Simulation summary

Within r2SCAN+rVV10, Mo(CO)6 adsorbed on TiN(111) terminated by a full O overlayer where the next N plane would sit, with one H per three O (0.93 nm² cell) (remark: not checked against measurements) is found to have a molecular adsorption energy (negative if bound) of -0.53 eV. Within optB88-vdW//r2SCAN+rVV10, MoOCl4 adsorbed on a full inhibitor layer of butylphosphonic acid (bound by BuPO3H2 → PC4H10O3* + ½ H2; 5.4 per nm²), less one molecule per cell, on bare W(110) slab (1.48 nm² cell) (remark: not checked against measurements; the adsorbed precursor is ionized, so this holds only at about one per cell; the reference layer relaxed to a lower form) is found to have a molecular adsorption energy (negative if bound) of -2.74 eV. Within rev-vdW-DF2//r2SCAN+rVV10, dicarbonyl(methylcyclopentadienyl)(nitrosyl)molybdenum adsorbed on a full inhibitor layer of aniline (bound by aniline + OH* → C6H6N* + H2O; 4.5 per nm²), less one molecule per cell, on a-Al2O3 (7.2 OH/nm²) (1.11 nm² cell) (remark: not checked against measurements; one patch of a glass that a learned potential made; the slab has a lower form) is found to have a molecular adsorption energy (negative if bound) of -0.54 eV. H2 adsorbed on bare tetragonal W2N(001), of the β-Mo2N type (1.46 nm² cell) was studied in rev-vdW-DF2//r2SCAN+rVV10 (remark: not checked against measurements; its electronic state is in doubt; the adsorbed molecule has a nearly broken bond; the slab has a lower form), where its molecular adsorption energy (negative if bound) equals -0.66 eV. Within optB88-vdW//r2SCAN+rVV10, RuO4 adsorbed on dried amorphous SiO2 with 1.4 × 10¹⁴ free OH/cm² and strained, exposed surface Si (1.45 nm² cell) (remark: not checked against measurements; one patch of a glass that a learned potential made; the slab has a lower form) is found to have a molecular adsorption energy (negative if bound) of -0.80 eV. Within r2SCAN+rVV10, butylphosphonic acid adsorbed on bare Mo(110) slab (1.12 nm² cell) is found to have a molecular adsorption energy (negative if bound) of -2.02 eV. Bis(2,4-dimethylpentadienyl)ruthenium adsorbed on a full inhibitor layer of acetic acid (bound by AcOH + NH2* → C2H3O2* + NH3; 4.3 per nm²), less one molecule per cell, on non-crystalline Si3N4 with 4.3 surface NH2 and 4.3 surface NH per square nanometer (1.16 nm² cell) was studied in ωB97M-V//r2SCAN+rVV10 (remark: not checked against measurements; one patch of a glass that a learned potential made; the slab has a lower form), where its molecular adsorption energy (negative if bound) equals -1.06 eV. Within HSE06-D3(BJ)//r2SCAN+rVV10, GeH4 adsorbed on clean Si(100)-p(2×2) with buckled dimers (1.18 nm² cell) (remark: not checked against measurements) is found to have a molecular adsorption energy (negative if bound) of -0.60 eV. Within optB88-vdW//r2SCAN+rVV10, bis(ethylcyclopentadienyl)ruthenium adsorbed on a full inhibitor layer of diethyl sulfide (bound by Et2S → C2H5S* + C2H5*; 2.5 per nm²) on bare Ru(0001) slab (1.57 nm² cell) (remark: not checked against measurements) is found to have a molecular adsorption energy (negative if bound) of -1.02 eV. Tetrakis(dimethylamido)hafnium adsorbed on a full inhibitor layer of trimethoxy(propyl)silane (bound by Si(nPr)(OMe)3 → SiC6H15O3* + ½ H2; 1.8 per nm²), less one molecule per cell, on bare Pt(111) slab (1.67 nm² cell) was studied in optB88-vdW//r2SCAN+rVV10 (remark: not checked against measurements), where its molecular adsorption energy (negative if bound) equals -3.09 eV. Within HSE06-D3(BJ)//r2SCAN+rVV10, bis(ethylcyclopentadienyl)ruthenium adsorbed on amorphous Si2N2O substrate exposing 1.7 NH2, 3.4 OH and 3.4 NH sites per square nanometer (1.18 nm² cell) (remark: not checked against measurements; one patch of a glass that a learned potential made; the slab has a lower form) is found to have a molecular adsorption energy (negative if bound) of -1.05 eV. Tetrakis(dimethylamido)molybdenum adsorbed on AlN(0001) with 3/4 ML NH2 and 1/4 ML NH3 on the top-layer Al atoms (1.00 nm² cell) was studied in r2SCAN+rVV10 (remark: not checked against measurements; the polar slab has an unscreened field), where its molecular adsorption energy (negative if bound) equals -0.67 eV. Bis(cyclopentadienyl)ruthenium adsorbed on a full inhibitor layer of pyridine (bound by pyridine → C5H4N* + ½ H2; 4.7 per nm²), less one molecule per cell, on bare Cu(111) slab (1.48 nm² cell) was studied in rev-vdW-DF2//r2SCAN+rVV10 (remark: not checked against measurements), where its molecular adsorption energy (negative if bound) equals -0.53 eV. Butanal adsorbed on bare C54-TiSi2(001) (1.57 nm² cell) was studied in optB88-vdW//r2SCAN+rVV10 (remark: not checked against measurements; the adsorbed molecule has a nearly broken bond; the slab has a lower form), where its molecular adsorption energy (negative if bound) equals -2.32 eV. Within optB88-vdW//r2SCAN+rVV10, dimethylbis(methylcyclopentadienyl)hafnium adsorbed on a full inhibitor layer of (dimethylamino)trimethylsilane (bound by SiMe3(NMe2) + H* → SiC3H9* + C2H7N; 2.5 per nm²) on a-HfO2 (6.7 OH/nm²) (1.19 nm² cell) (remark: not checked against measurements; one patch of a glass that a learned potential made) is found to have a molecular adsorption energy (negative if bound) of -1.02 eV. Within r2SCAN+rVV10, MoO2Cl2 adsorbed on a full inhibitor layer of acetic acid (bound by AcOH → C2H3O2* + ½ H2; 6.8 per nm²), less one molecule per cell, on bare Co(0001) (1.47 nm² cell) (remark: not checked against measurements; the inhibitors move aside, over an unknown barrier) is found to have a molecular adsorption energy (negative if bound) of -1.68 eV. Within rev-vdW-DF2//r2SCAN+rVV10, HfCl4 adsorbed on a full inhibitor layer of aniline (bound by aniline → C6H6N* + ½ H2; 4.3 per nm²) on clean NiAl(110) surface (0.92 nm² cell) (remark: not checked against measurements) is found to have a molecular adsorption energy (negative if bound) of -0.31 eV. Within HSE06-D3(BJ)//r2SCAN+rVV10, H2 adsorbed on amorphous WO3 with 4.1 OH per nm² (a model of tungsten's native oxide), carrying the product of O-H* + MoO2Cl2 → O-MoO2Cl* + HCl (1.46 nm² cell) (remark: not checked against measurements; one patch of a glass that a learned potential made; the precursor's own reaction is doubtful) is found to have a molecular adsorption energy (negative if bound) of -0.05 eV. H2 adsorbed on a full inhibitor layer of (dimethylamino)trimethylsilane (bound by SiMe3(NMe2) + H* → SiC3H9* + C2H7N; 3.9 per nm²) on a-Ta2O5 (4.7 OH/nm²) (1.27 nm² cell) was studied in rev-vdW-DF2//r2SCAN+rVV10 (remark: r2SCAN+rVV10 missed its lab check on layers' densities and losses; one patch of a glass that a learned potential made; the slab has a lower form), where its molecular adsorption energy (negative if bound) equals -0.07 eV.